DFT results

According to PBEsol, neutral H in an interstitial position (H<sub>i</sub>) in copper germanium telluride in #9 (simulation box of 36 atoms) has a density of states within about 0.4 eV of the Fermi level of 0.278 states/eV per atom.
At the EV93 level, W<sub>3</sub>TaSSe<sub>7</sub> in #8 shows a density of states within about 0.4 eV of the Fermi level of 0.261 states/eV per atom.
At the PBEsol level, a substitutional In impurity at the Al site (In<sub>Al</sub>) in Al<sub>2</sub>GaZnMg in #107 (1/10 substitution) shows a density of states within about 0.4 eV of the Fermi level of 0.240 states/eV per atom.
According to OFR2, a substitutional Si impurity at the Co site (Si<sub>Co</sub>) in dicobalt boride in #140 (x_Si = 6.25%) has a density of states within about 0.4 eV of the Fermi level of 0.864 states/eV per atom, a spin polarisation near the Fermi level of -44.37 %, a net spin moment of the cell of 12.98 μB and a largest spin moment on one atom of 1.281 μB.
At the PBEsol level, the neutral Cu self-interstitial (Cu<sub>i</sub>) in MnCuTe<sub>2</sub> in #115 (simulation box of 32 atoms) shows a density of states within about 0.4 eV of the Fermi level of 0.384 states/eV per atom, a spin polarisation near the Fermi level of 72.13 %, a net spin moment of the cell of 33 μB and a largest spin moment on one atom of 3.937 μB.
At the PBEsol level, La<sub>2</sub>SbTe<sub>3</sub> in #129 shows a density of states within about 0.4 eV of the Fermi level of 0.209 states/eV per atom.
At the HSE06 level, a substitutional Ag impurity at the Cu site (Ag<sub>Cu</sub>) (site 3 of 3) in Cu<sub>5</sub>Pd<sub>6</sub>V in #12 (1/15 substitution) (remark: doubtful: it relaxed to a cell whose proportions differ from the given one's by over 8%) shows a density of states within about 0.4 eV of the Fermi level of 0.372 states/eV per atom.
According to PBEsol, a neutral Mg vacancy in Mg2Sc2Au2AgZn in P-4m2 (32-atom cell) has a density of states within about 0.4 eV of the Fermi level of 0.561 states/eV per atom.
At the SCAN level, a neutral Ge vacancy (V<sub>Ge</sub>) (site 6 of 6) in Sn<sub>4</sub>Ge<sub>3</sub> in #1 (simulation box of 28 atoms) shows a density of states within about 0.4 eV of the Fermi level of 0.286 states/eV per atom.
According to HSE06, a neutral La vacancy (V<sub>La</sub>) (next to 14 Ga and 2 Mg) in Ga<sub>9</sub>La<sub>3</sub>Mg<sub>2</sub> in #12 (simulation box of 28 atoms) has a density of states within about 0.4 eV of the Fermi level of 0.323 states/eV per atom.
According to r2SCAN, Zn<sub>4</sub>FeSc in #216 has a density of states within about 0.4 eV of the Fermi level of 0.438 states/eV per atom, a spin polarisation near the Fermi level of -59.37 % and a largest spin moment on one atom of 2.436 μB.
At the optB88-vdW level, Ga<sub>6</sub>Nb<sub>12</sub>B<sub>5</sub>C in #162 shows a density of states within about 0.4 eV of the Fermi level of 0.334 states/eV per atom.
At the BEEF-vdW level, Cu<sub>4</sub>Ag<sub>5</sub> in #12 shows a density of states within about 0.4 eV of the Fermi level of 0.292 states/eV per atom.
At the HSE06 level, PdFeSb<sub>4</sub> in #14 shows a density of states within about 0.4 eV of the Fermi level of 0.320 states/eV per atom.
At the HSE06 level, a neutral In antisite on the Mg site (In<sub>Mg</sub>) (site 3 of 5) in BiInMg<sub>14</sub> in #123 (simulation box of 32 atoms) shows a density of states within about 0.4 eV of the Fermi level of 0.366 states/eV per atom.
According to HISS, a neutral Ag vacancy (V<sub>Ag</sub>) in Al<sub>7</sub>AgCa<sub>2</sub> in #99 (simulation box of 40 atoms) has a density of states within about 0.4 eV of the Fermi level of 0.205 states/eV per atom.